[r2SCAN] MgTaTi (space group P4/nmm, tetragonal), Sc atom occupying a Ta lattice site (ScTa), site fraction 1/8: density of electronic states g(E) within roughly 0.4 eV on either side of the Fermi level = 0.952 states/eV per atom
[r2SCAN+SOC] Au2CoCuSn4 (space group P3m1, trigonal), neutral Cu-on-Au antisite defect (CuAu) (next to 1 Au, 1 Cu and 6 Sn), supercell size: 32 atoms: density of electronic states g(E) within roughly 0.4 eV on either side of the Fermi level = 0.453 states/eV per atom
[MS-PBEl] BaLa2Se3 (space group P-3m1, trigonal): density of electronic states g(E) within roughly 0.4 eV on either side of the Fermi level = 0.448 states/eV per atom
[rev-vdW-DF2] Ti3CN2 (space group P21/m), Ge substituting for C, 1 in 4: density of electronic states g(E) within roughly 0.4 eV on either side of the Fermi level = 0.400 states/eV per atom
[r2SCAN+rVV10+SOC] AlLa2Ni4P3 (space group P-4m2, tetragonal): density of electronic states g(E) within roughly 0.4 eV on either side of the Fermi level = 0.534 states/eV per atom
[HSE06] Se4Ti5 (space group I4/m, tetragonal): density of electronic states g(E) within roughly 0.4 eV on either side of the Fermi level = 0.527 states/eV per atom
[r2SCAN] Ge3Ni6Pt2Si5 (space group Pm, monoclinic): density of electronic states g(E) within roughly 0.4 eV on either side of the Fermi level = 0.303 states/eV per atom
[optB86b-vdW] Al5W2 (space group P4/mbm, tetragonal): density of electronic states g(E) within roughly 0.4 eV on either side of the Fermi level = 0.442 states/eV per atom
[PBEsol] Cu7Zn (space group Fm-3m, cubic), neutral vacancy on the Cu sublattice (VCu) (next to 12 Cu), supercell size: 32 atoms: density of electronic states g(E) within roughly 0.4 eV on either side of the Fermi level = 0.306 states/eV per atom
[r2SCAN] HfTi4Al2C3 (space group R-3m), neutral Al vacancy, 40-atom cell: density of electronic states g(E) within roughly 0.4 eV on either side of the Fermi level = 0.383 states/eV per atom
[PBEsol] MgRhScZn (space group F-43m, cubic), Pt atom occupying a Rh lattice site (PtRh), site fraction 1/8: density of electronic states g(E) within roughly 0.4 eV on either side of the Fermi level = 0.598 states/eV per atom
[PBEsol] AlAu2Sr (space group Cmcm, orthorhombic): density of electronic states g(E) within roughly 0.4 eV on either side of the Fermi level = 0.449 states/eV per atom
[LDA] IrAl3 (space group P63/mmc), Mo substituting for Ir, 25% Mo: density of electronic states g(E) within roughly 0.4 eV on either side of the Fermi level = 0.267 states/eV per atom
[vdW-DF3-opt1] Ag5Al7Cu2 (space group P-6m2, hexagonal), Hg atom occupying an Al lattice site (HgAl) (site 4 of 4), dopant: Hg, 14.3%: density of electronic states g(E) within roughly 0.4 eV on either side of the Fermi level = 0.253 states/eV per atom
[HSE06] SrMgAl3 (space group I-4m2): density of electronic states g(E) within roughly 0.4 eV on either side of the Fermi level = 0.247 states/eV per atom
[r2SCAN] Pd3Se2 (space group Cmcm, orthorhombic): density of electronic states g(E) within roughly 0.4 eV on either side of the Fermi level = 0.589 states/eV per atom
[rev-vdW-DF2] In2Te3 (space group C2/m, monoclinic): density of electronic states g(E) within roughly 0.4 eV on either side of the Fermi level = 0.394 states/eV per atom
[r2SCAN+rVV10] NbTa3W4 (space group Pmmm, orthorhombic), Sc atom occupying a Nb lattice site (ScNb), site fraction 1/4: density of electronic states g(E) within roughly 0.4 eV on either side of the Fermi level = 0.786 states/eV per atom
[HSE06] C4Hf4MoN2Nb (space group C2, monoclinic): density of electronic states g(E) within roughly 0.4 eV on either side of the Fermi level = 0.244 states/eV per atom, energy relative to the composition-weighted average of Hf4NbMoN6 and Hf4NbMoC6 in their Amm2 forms = -5.920 meV atom⁻¹
[HSE06] InGaAlSb3 (space group Amm2), Ge substituting for Al, 1 in 4: density of electronic states g(E) within roughly 0.4 eV on either side of the Fermi level = 0.278 states/eV per atom
[vdW-DF] NbSn2S6 (space group R-3), neutral Li interstitial, 36-atom cell: density of electronic states g(E) within roughly 0.4 eV on either side of the Fermi level = 0.251 states/eV per atom
[PBEsol] C3Ge7Si2 (space group Cm, monoclinic), neutral vacancy on the Si sublattice (VSi) (site 2 of 2), supercell size: 36 atoms: density of electronic states g(E) within roughly 0.4 eV on either side of the Fermi level = 0.164 states/eV per atom
[PBEsol] Ag8Ga3 (space group C2/m, monoclinic): density of electronic states g(E) within roughly 0.4 eV on either side of the Fermi level = 0.282 states/eV per atom
[SOGGA] AlBaGa2Zn (space group I-4m2, tetragonal): density of electronic states g(E) within roughly 0.4 eV on either side of the Fermi level = 0.344 states/eV per atom
[r2SCAN+D3(BJ)-ATM+SOC] Cu3Ta (space group P4/mmm, tetragonal), neutral vacancy on the Cu sublattice (VCu) (13-fold site), supercell size: 32 atoms: density of electronic states g(E) within roughly 0.4 eV on either side of the Fermi level = 0.573 states/eV per atom
[OFR2] Y6CoSn2 (space group P31m), neutral Sn vacancy, 27-atom cell: density of electronic states g(E) within roughly 0.4 eV on either side of the Fermi level = 1.234 states/eV per atom
[PBEsol] A15 PdV3 (space group Pm-3n, cubic), Fe atom occupying a Pd lattice site (Fe_Pd), dopant: Fe, 12.5%: density of electronic states g(E) within roughly 0.4 eV on either side of the Fermi level = 1.262 states/eV per atom
[PBEsol] Ti3RePd10Cu2 (space group Pmmm): density of electronic states g(E) within roughly 0.4 eV on either side of the Fermi level = 1.090 states/eV per atom, spin polarization around the Fermi energy = 11.00 %, max. atomic spin moment m_s = 1.706 Bohr magnetons, energy relative to the composition-weighted average of Ti2Pd5Cu and Re2Pd5Cu in their I4/mmm forms = 4.468 meV atom⁻¹
[PBEsol] Al7GaSr2 (space group P-4m2, tetragonal), Ge atom occupying a Ga lattice site (GeGa), site fraction 1/4: density of electronic states g(E) within roughly 0.4 eV on either side of the Fermi level = 0.282 states/eV per atom
[r2SCAN+SOC] Ag2Te2O7 (space group Imma), Nb substituting for Te (site 2 of 2), 1 in 8: density of electronic states g(E) within roughly 0.4 eV on either side of the Fermi level = 0.337 states/eV per atom
[rVV10] BCo2LaP (space group I4mm, tetragonal), K atom occupying a La lattice site (KLa), site fraction 1/5: density of electronic states g(E) within roughly 0.4 eV on either side of the Fermi level = 0.585 states/eV per atom
[LAK] 1T-ZrTe2 (space group P-3m1): density of electronic states g(E) within roughly 0.4 eV on either side of the Fermi level = 0.249 states/eV per atom